| Compound | Symmetry | Case | Method | Remark | Largest on-site spin moment [μ_B] |
|---|---|---|---|---|---|
| Cs2V2OF10 | P2/c | - | PBE+U | - | 0.000 |
| Ba2VNbO6 | P4/mmm | +1.5% uniaxial strain along [001], other dimensions held | MS2 | doubtful | 1.636 |